DFT results

Compound & System & Theory & Remark & Result \\
\hline
P-doped 3C-SiC (F-43m, 7.6×10²⁰ cm⁻³, 1.56% of Si sites substituted) & periodic array of neutral dopants, at the undoped r2SCAN lattice, no spin-orbit coupling & LAK on r²SCAN geometries & not checked against measurements & Fermi velocity relative to that of the undoped band, corrected for supercell zone folding 0.99; Bloch spectral weight of the unfolded band at the Fermi level EF 99 %; phosphorus admixture in the band at the Fermi energy 3.3 %; wavefunction weight of the undoped band on the replaced atom at kF 1.2 % \\
heavily B-doped Si3Ge (P-4m2) with 2.08% substitution on the Si sublattice (7.5×10²⁰ cm⁻³) & ordered alloy, periodic array of neutral dopants, site beside 4 Si, at the undoped r2SCAN lattice, site symmetry -42m, no spin-orbit coupling & LAK on r²SCAN geometries & not checked against measurements; another form is close in energy, and other methods may prefer it & Fermi velocity relative to that of the undoped band, corrected for supercell zone folding 0.99; Bloch spectral weight of the unfolded band at the Fermi level EF 99 %; boron admixture in the band at the Fermi energy 2.0 %; wavefunction weight of the undoped band on the replaced atom at kF 1.3 % \\
4H-SiC (P63mc) with Al on 2.08% of the Si sites (1.0×10²¹ cm⁻³) & periodic array of neutral dopants, site beside 4 C (hexagonal), at the undoped r2SCAN lattice, site symmetry 3m, no spin-orbit coupling & DFT (r2SCAN) & not checked against measurements; another form is close in energy, and other methods may prefer it & Fermi velocity relative to that of the undoped band, corrected for supercell zone folding 0.92; Bloch spectral weight of the unfolded band at the Fermi level EF 91 %; aluminum admixture in the band at the Fermi energy 1.8 %; wavefunction weight of the undoped band on the replaced atom at kF 0.5 % \\
As-doped 3C-SiC (F-43m, 4.5×10²⁰ cm⁻³, 0.926% of Si sites substituted) & periodic array of neutral dopants, at the undoped r2SCAN lattice, no spin-orbit coupling & DFT (r2SCAN) & not checked against measurements & Fermi velocity relative to that of the undoped band, corrected for supercell zone folding 1; Bloch spectral weight of the unfolded band at the Fermi level EF 99 %; arsenic admixture in the band at the Fermi energy 1.5 %; wavefunction weight of the undoped band on the replaced atom at kF 0.6 % \\
heavily C-doped Si3Ge (P-4m2) with 6.25% substitution on the Ge sublattice (7.5×10²⁰ cm⁻³) & ordered alloy, periodic array of neutral dopants, at the undoped r2SCAN lattice, no spin-orbit coupling & LAK on r²SCAN geometries & not checked against measurements & relative conduction band velocity at EF assuming one electron per dopant (doped over undoped, with the dopant-array band-folding correction) 0.97; Bloch character of the unfolded conduction band at the filling level for one electron per dopant atom 91 %; proportion of conduction-band wavefunction weight on C sites at EF assuming one electron per dopant 1.8 %; fraction of the conduction band on the replaced host atom prior to doping, at the filling level for one electron per dopant 1.6 % \\
Ga-substituted 4H-SiC (P63mc, 6.25% of C atoms replaced, dopant density 3.0×10²¹ cm⁻³) & periodic array of neutral dopants, site beside 4 Si (hexagonal), at the undoped r2SCAN lattice, site symmetry 3m, no spin-orbit coupling & LAK on r²SCAN geometries & not checked against measurements; another form is close in energy, and other methods may prefer it & band velocity relative to the undoped band's (corrected for the array's band folding, valence band, at the level that one hole per dopant would reach) 0.76; fraction of spectral weight preserved in the unfolded valence band at the energy that one hole per impurity atom would reach 63 %; share of the band on Ga (valence band, at the level that one hole per dopant would reach) 0.5 %; share of the band on the replaced atom before doping (valence band, at the level that one hole per dopant would reach) 4.6 % \\
beryllium-doped R3m InGaZnO4 with a dopant concentration of 3.1×10²¹ cm⁻³ (25% of the zinc sites) & crystal with Ga and Zn in separate layers, periodic array of neutral dopants, at the undoped r2SCAN lattice, no spin-orbit coupling & LAK on r²SCAN geometries & not checked against measurements & relative conduction band velocity at EF assuming one electron per dopant (doped over undoped, with the dopant-array band-folding correction) 0.97; Bloch character of the unfolded conduction band at the filling level for one electron per dopant atom 95 %; proportion of conduction-band wavefunction weight on Be sites at EF assuming one electron per dopant 0.7 %; fraction of the conduction band on the replaced host atom prior to doping, at the filling level for one electron per dopant 2.0 % \\
Si3Ge (P-4m2) with As on 6.25% of the Ge sites (7.5×10²⁰ cm⁻³) & ordered alloy, periodic array of neutral dopants, at the undoped r2SCAN lattice, no spin-orbit coupling & LAK on r²SCAN geometries & not checked against measurements & Fermi velocity relative to that of the undoped band, corrected for supercell zone folding 0.99; Bloch spectral weight of the unfolded band at the Fermi level EF 93 %; arsenic admixture in the band at the Fermi energy 4.6 %; wavefunction weight of the undoped band on the replaced atom at kF 1.6 % \\
Ta-doped ZnO (P63mc, 2.08% of Zn sites substituted, 8.8×10²⁰ cm⁻³) & periodic array of neutral dopants, at the undoped r2SCAN lattice, site symmetry 3m, no spin-orbit coupling & HSE06 on r²SCAN geometries & not checked against measurements; its carriers are neither clearly free nor bound & relative conduction band velocity at EF assuming one electron per dopant (doped over undoped, with the dopant-array band-folding correction) 0.88; Bloch character of the unfolded conduction band at the filling level for one electron per dopant atom 75 %; proportion of conduction-band wavefunction weight on Ta sites at EF assuming one electron per dopant 1.7 %; fraction of the conduction band on the replaced host atom prior to doping, at the filling level for one electron per dopant 1.0 % \\
niobium-doped SnO2 (P42/mnm) with [Nb_Sn] = 5.7×10²⁰ cm⁻³ (2.08% of that sublattice) & periodic array of neutral dopants, at the undoped r2SCAN lattice, no spin-orbit coupling & LAK on r²SCAN geometries & not checked against measurements; dopant states pin the Fermi level, so the carrier count is an estimate & relative conduction band velocity at EF assuming one electron per dopant (doped over undoped, with the dopant-array band-folding correction) 0.98; Bloch character of the unfolded conduction band at the filling level for one electron per dopant atom 97 %; proportion of conduction-band wavefunction weight on Nb sites at EF assuming one electron per dopant 0.3 %; fraction of the conduction band on the replaced host atom prior to doping, at the filling level for one electron per dopant 1.2 % \\
hafnium-doped R3m InGaZnO4 with a dopant concentration of 3.1×10²¹ cm⁻³ (25% of the gallium sites) & crystal with Ga and Zn in separate layers, periodic array of neutral dopants, at the undoped r2SCAN lattice, no spin-orbit coupling & HSE06 on r²SCAN geometries & not checked against measurements & Fermi velocity relative to that of the undoped band, corrected for supercell zone folding 1.06; Bloch spectral weight of the unfolded band at the Fermi level EF 94 %; hafnium admixture in the band at the Fermi energy 2.0 %; wavefunction weight of the undoped band on the replaced atom at kF 4.3 % \\
monoclinic Ga2O3 (β phase, C2/m) with a substitutional Sb density of 6.3×10²⁰/cm³ (1.67% of the Ga lattice sites) & periodic array of neutral dopants, site beside 6 O, at the undoped r2SCAN lattice, site symmetry m, no spin-orbit coupling & DFT (r2SCAN) & not checked against measurements; another form is close in energy, and other methods may prefer it & relative conduction band velocity at EF assuming one electron per dopant (doped over undoped, with the dopant-array band-folding correction) 0.94; Bloch character of the unfolded conduction band at the filling level for one electron per dopant atom 87 %; proportion of conduction-band wavefunction weight on Sb sites at EF assuming one electron per dopant 2.1 %; fraction of the conduction band on the replaced host atom prior to doping, at the filling level for one electron per dopant 0.9 % \\
hexagonal SiC (4H, P6₃mc) containing 7.6×10²⁰ Sb atoms/cm³ in place of 1.56% of the C atoms & periodic array of neutral dopants, site beside 4 Si (hexagonal), at the undoped r2SCAN lattice, site symmetry 3m, no spin-orbit coupling & DFT (r2SCAN) & not checked against measurements; another form is close in energy, and other methods may prefer it & Fermi velocity relative to that of the undoped band, corrected for supercell zone folding 0.98; Bloch spectral weight of the unfolded band at the Fermi level EF 95 %; antimony admixture in the band at the Fermi energy 3.2 %; wavefunction weight of the undoped band on the replaced atom at kF 0.3 % \\
F-43m GaAs containing 3.4×10²⁰ cm⁻³ of Si_Ga defects (1.56% of Ga sites) & periodic array of neutral dopants, at the undoped r2SCAN lattice, no spin-orbit coupling & LAK on r²SCAN geometries & not checked against measurements & Fermi velocity relative to that of the undoped band, corrected for supercell zone folding 0.99; Bloch spectral weight of the unfolded band at the Fermi level EF 97 %; silicon admixture in the band at the Fermi energy 5.8 %; wavefunction weight of the undoped band on the replaced atom at kF 0.9 % \\
ZnO (P63mc) with Lu on 2.78% of the Zn sites (1.2×10²¹ cm⁻³) & periodic array of neutral dopants, at the undoped r2SCAN lattice, no spin-orbit coupling & LAK on r²SCAN geometries & not checked against measurements & Fermi velocity relative to that of the undoped band, corrected for supercell zone folding 1; Bloch spectral weight of the unfolded band at the Fermi level EF 99 %; lutetium admixture in the band at the Fermi energy 1.5 %; wavefunction weight of the undoped band on the replaced atom at kF 1.2 % \\
heavily Sb-doped Si3Ge (P-4m2) with 2.08% substitution on the Ge sublattice (2.5×10²⁰ cm⁻³) & ordered alloy, periodic array of neutral dopants, at the undoped r2SCAN lattice, no spin-orbit coupling & LAK on r²SCAN geometries & not checked against measurements & Fermi velocity relative to that of the undoped band, corrected for supercell zone folding 1; Bloch spectral weight of the unfolded band at the Fermi level EF 97 %; antimony admixture in the band at the Fermi energy 3.3 %; wavefunction weight of the undoped band on the replaced atom at kF 0.9 % \\